DFT results

Crystal  Space group  System  Method  Remark  Result
MgLaAu2Zn2  #12  -  hybrid DFT (HSE06)  -  mean atomic volume 20.8 Å³/atom
CoPdNi4  #156  (11-20) facet, 3.8 Å film  DFT (PBEsol)  -  electronic density of states near the Fermi level (within about 0.2 eV) 1.582 states/eV per atom; spin polarization near the Fermi level -78.49 %; max. atomic spin moment m_s 1.992 μ_B
K2AgAuTe2  #187  -  DFT (PBEsol)  without LO-TO splitting  highest-frequency Γ mode without LO–TO splitting 154 1/cm
Hf4C2SbAs  #187  Hf-site Zr (Zr_Hf) (site 1 of 2), 1 in 16  SevenNet-0 (machine-learned potential)  -  substitutional energy 0.03 eV